transition-state theory on optB88-vdW//r2SCAN+rVV10 gives (1-ethyl-1,4-cyclohexadiene)(ethylbenzene)ruthenium adsorbed on a full inhibitor layer of butylphosphonic acid (bound by BuPO3H2 → PC4H10O3* + ½ H2; 5.6 per nm²) on bare TiN(100) slab (supercell area of 1.78 nm²) (remark: not checked against measurements; its electronic state is in doubt; with estimated vibrations) a log10 of the rate coefficient for molecular desorption in s⁻¹ at 150 °C of 12.1. transition-state theory on optB88-vdW//r2SCAN+rVV10 predicts that tricarbonyl(trimethylenemethane)ruthenium adsorbed on a full inhibitor layer of butanethiol (bound by BuSH → C4H9S* + ½ H2; 5.7 per nm²) on clean Ru(0001) (supercell area of 1.57 nm²) (remark: not checked against measurements; with estimated vibrations) has a log10 of the rate coefficient for molecular desorption in s⁻¹ at 150 °C of 12.9. transition-state theory on rev-vdW-DF2//r2SCAN+rVV10 predicts that (cyclopentadienyl)tris(dimethylamido)hafnium adsorbed on a full inhibitor layer of trimethoxy(propyl)silane (bound by Si(nPr)(OMe)3 + H* → SiC5H13O2* + CH4O; 2.8 per nm²) on non-crystalline SiO₂ with 4.1 surface OH groups per square nanometer (supercell area of 1.45 nm²) (remark: not checked against measurements; one patch of a glass that a learned potential made; the slab has a lower form; with estimated vibrations) has a log10 of the rate coefficient for molecular desorption in s⁻¹ at 150 °C of 12.8. transition-state theory on HSE06-D3(BJ)//r2SCAN+rVV10 predicts that bis(ethylcyclopentadienyl)ruthenium adsorbed on a full inhibitor layer of acetylacetone (enol) (bound by Hacac + OH* → C5H7O2* + H2O; 2.8 per nm²) on Cu₂O(100) slab with 5.6 bridge-bonded OH per nm² (native Cu oxide model) (supercell area of 1.43 nm²) (remark: not checked against measurements; with estimated vibrations) has a log10 of the rate coefficient for molecular desorption in s⁻¹ at 150 °C of 11.3 and a log10 of the rate coefficient for molecular desorption in s⁻¹ at 250 °C of 12.7. transition-state theory on HSE06-D3(BJ)//r2SCAN+rVV10 gives H2 adsorbed on a full inhibitor layer of butylphosphonic acid (bound by BuPO3H2 + OH* → PC4H10O3* + H2O; 4.5 per nm²) on hydroxylated (1̄11) surface of monoclinic ZrO₂, with 4.5 bridging OH groups per nm² (supercell area of 1.33 nm²) (remark: r2SCAN+rVV10 missed its lab check on layers' densities and losses; the reference surface relaxed to a lower form) a log10 of the rate coefficient for molecular desorption in s⁻¹ at 150 °C of 11.8, a log10 of the rate coefficient for molecular desorption in s⁻¹ at 250 °C of 11.8, a log10 of the rate coefficient for molecular desorption in s⁻¹ at 350 °C of 11.7 and a log10 of the rate coefficient for molecular desorption in s⁻¹ at 450 °C of 11.7. transition-state theory on r2SCAN+rVV10 gives tricarbonyl(cycloheptatriene)molybdenum adsorbed on a full inhibitor layer of acetic acid (bound by AcOH → C2H3O2* + ½ H2; 7.4 per nm²), less one molecule per cell, on clean W(110) (supercell area of 1.48 nm²) (remark: not checked against measurements; with estimated vibrations) a log10 of the rate coefficient for molecular desorption in s⁻¹ at 150 °C of 12.8. transition-state theory on rev-vdW-DF2//r2SCAN+rVV10 predicts that bis(cyclopentadienyl)dimethylhafnium adsorbed on a full inhibitor layer of trimethoxy(propyl)silane (bound by Si(nPr)(OMe)3 + H* → SiC5H13O2* + CH4O; 2.5 per nm²) on amorphous HfO2 with 6.7 OH per nm² (1.19 nm² cell) (remark: not checked against measurements; one patch of a glass that a learned potential made; with estimated vibrations) has a log10 of the rate coefficient for molecular desorption in s⁻¹ at 150 °C of 11.9. transition-state theory on HSE06-D3(BJ)//r2SCAN+rVV10 predicts that bis(tert-butylimido)bis(dimethylamido)molybdenum adsorbed on a full inhibitor layer of aniline (bound by aniline + OH* → C6H6N* + H2O; 4.5 per nm²) on non-crystalline Al₂O₃ with 7.2 surface OH groups per square nanometer (supercell area of 1.11 nm²) (remark: not checked against measurements; crowded by its periodic images; one patch of a glass that a learned potential made; the slab has a lower form; with estimated vibrations) has a log10 of the rate coefficient for molecular desorption in s⁻¹ at 150 °C of 10.6 and a log10 of the rate coefficient for molecular desorption in s⁻¹ at 250 °C of 12.4. transition-state theory on optB88-vdW//r2SCAN+rVV10 gives HfCl4 adsorbed on a full inhibitor layer of butanethiol (bound by BuSH → C4H9S* + ½ H2; 6.1 per nm²) on clean Cu(111) (supercell area of 1.48 nm²) (remark: not checked against measurements; with estimated vibrations) a log10 of the rate coefficient for molecular desorption in s⁻¹ at 150 °C of 12.5. transition-state theory on HSE06-D3(BJ)//r2SCAN+rVV10 predicts that tricarbonyl(trimethylenemethane)ruthenium adsorbed on Si(100) (2×1) reconstructed surface with every dimer atom capped by one H (supercell area of 1.18 nm²) (remark: not checked against measurements) has a log10 of the rate coefficient for molecular desorption in s⁻¹ at 150 °C of 12.4. transition-state theory on optB88-vdW//r2SCAN+rVV10 gives tetrakis(dimethylamido)hafnium adsorbed on a full inhibitor layer of butylphosphonic acid (bound by BuPO3H2 → PC4H10O3* + ½ H2; 5.9 per nm²), less one molecule per cell, on bare Mo(110) (1.54 nm² cell) (remark: not checked against measurements; the reference layer relaxed to a lower form; with estimated vibrations) a log10 of the rate coefficient for molecular desorption in s⁻¹ at 150 °C of 10.7 and a log10 of the rate coefficient for molecular desorption in s⁻¹ at 250 °C of 12.3. transition-state theory on r2SCAN+rVV10 gives H2 adsorbed on a full inhibitor layer of (dimethylamino)trimethylsilane (bound by SiMe3(NMe2) + H* → SiC3H9* + C2H7N; 2.7 per nm²) on amorphous WO₃ with 4.1 OH/nm² (model of the native oxide on W) (supercell area of 1.46 nm²) (remark: this method missed its lab check on layers' densities and losses; one patch of a glass that a learned potential made) a log10 of the rate coefficient for molecular desorption in s⁻¹ at 350 °C of 13.0 and a log10 of the rate coefficient for molecular desorption in s⁻¹ at 450 °C of 13.0. transition-state theory on ωB97M-V//r2SCAN+rVV10 gives HfCl4 adsorbed on a full inhibitor layer of benzenethiol (bound by PhSH + NH2* → C6H5S* + NH3; 3.4 per nm²) on amorphous Si₃N₄, surface groups: 4.3 NH₂/nm² + 4.3 NH/nm² (supercell area of 1.16 nm²) (remark: not checked against measurements; one patch of a glass that a learned potential made; the slab has a lower form; with estimated vibrations) a log10 of the rate coefficient for molecular desorption in s⁻¹ at 150 °C of 11.2, a log10 of the rate coefficient for molecular desorption in s⁻¹ at 250 °C of 12.3 and a log10 of the rate coefficient for molecular desorption in s⁻¹ at 350 °C of 12.9. transition-state theory on rev-vdW-DF2//r2SCAN+rVV10 gives AsH3 adsorbed on amorphous Si2N2O with 1.7 NH2, 3.4 OH and 3.4 NH per nm² (1.18 nm² cell) (remark: not checked against measurements; one patch of a glass that a learned potential made; the slab has a lower form) a log10 of the rate coefficient for molecular desorption in s⁻¹ at 150 °C of 12.9. transition-state theory on HSE06-D3(BJ)//r2SCAN+rVV10 predicts that Mo(CO)6 adsorbed on AlN(0001) with 0.75 ML NH₂ + 0.25 ML NH₃ on the surface Al atoms (supercell area of 1.00 nm²) (remark: not checked against measurements; the polar slab has an unscreened field) has a log10 of the rate coefficient for molecular desorption in s⁻¹ at 150 °C of 12.2.